First-principles data

According to BEEF-vdW, Ca2ZnO3 (Immm) has a hole mass (harmonic mean over directions) of 2.118 m_e, a shear modulus (Hill average) of 46.00 GPa, a Young's modulus (Hill average) of 119.3 GPa, a Poisson's ratio (Hill average) of 0.296 and a longitudinal speed of sound in a polycrystal of 6.341 km/s.

At the r2SCAN+D3(BJ)-ATM level, In2SiGeO7 (Imma) shows an electron effective mass of 0.27 electron masses.

At the DFT-PBEsol level, RhBiS (P213) shows a formation energy of -0.47 eV per atom.

According to DFT (LDA), MoS3 (Imma) (+2% biaxial strain in the (001) plane, other dimensions held) has a density of states within about 0.2 eV of the Fermi level of 0.703 states/eV per atom.

According to PET-OMat-S (machine-learned potential), LaHf2Ga2 (I4/mmm) has a lowest optical phonon at the zone centre (negative if imaginary) of 64.09 cm⁻¹.

According to DFT (r2SCAN), TiMnCoGe (F-43m) has an electron effective mass of 2.31 electron masses.

At the DFT-PBEsol level, CsRb2At3 (P-3m1) shows a highest zone-centre vibration of the computed cell of 80.52 cm⁻¹.

According to DFT-PBEsol, BeAg2Br4 (I-42m) has a volume of 28.1 Å³ per atom.

At the optB88-vdW level, Al5P2As2Bi (R3m) (-1.5% biaxial strain in the (0001) plane) shows a volume of 23.4 Å³ per atom.

According to DFT (r2SCAN), Ag2Al2STeSe2 (C2) (-1% biaxial strain in the (001) plane) has a lowest optical phonon at the zone centre (negative if imaginary) of 29.65 cm⁻¹, a mean electronic relative permittivity of 6.311 and a long-wavelength refractive index (mean over directions) of 2.512.

According to DSH, MgCd2Te3 (Cmc21) (-1.5% uniaxial strain along [001]) has a calculated band gap of 2.62 eV.

At the DD-r2SCANH+SOC level, ordered Ba0.25Sr0.75HAs (Imm2) shows a calculated smallest direct gap of 2.269 eV.